Calculated properties

formula; space group; functional; calculated energy band gap [eV]
ordered PbS0.5Se0.25Te0.25; Cm, monoclinic; TPSSh; 1.55